DFT results

Within r2SCAN+rVV10, a single Co adatom at an A step (with a square microfacet) of Re(0001) (remark: functionals disagree on its spin) is found to have a d(Re)_min at the bottom of the step of 2.47 Å, an adatom Bader charge at the step's foot of 0.03 e and an absolute value of the Hirshfeld magnetic moment at the step's foot of 1.88 μ_B.